First-principles data

gas-phase dissociation TiCp(OMe)3⁺ → Ti(OMe)3 + Cp⁺ by ωB97M-V//ωB97X-D3(BJ) (remark: not checked against measurements) => fragmentation energy at 0 K 3.20 eV
wurtzite GaN, defect pair of an As substitutional on N and a missing N atom (AsN–VN), defect charge of +1 by r2SCAN meta-GGA (remark: such values missed their lab check) => initial-state N 1s core-level shift ΔEB with respect to the perfect crystal for the atom at 4.7 Å from the defect centre 0.48 eV
gaseous CoCl(NH2)⁺, quintet, cation of: amidochlorocobalt by ωB97M-V//ωB97X-D3(BJ) (remark: the triplet is spin-contaminated, so the true gap may differ much; a ground state's spin is unsure) => triplet energy relative to the quintet (without ZPE) 0.07 eV
cyclo-C(CHCH₃)CHCHCHCH adsorption structure on Rh(111) by RPBE//rev-vdW-DF2 (remark: the same calculation in rev-vdW-DF2 missed its lab check on binding energies) => harmonic free energy of adsorption at 10 Pa and 200 °C -0.18 eV, harmonic free energy of adsorption at 10 Pa and 300 °C 0.13 eV, harmonic free energy of adsorption at 10 Pa and 400 °C 0.43 eV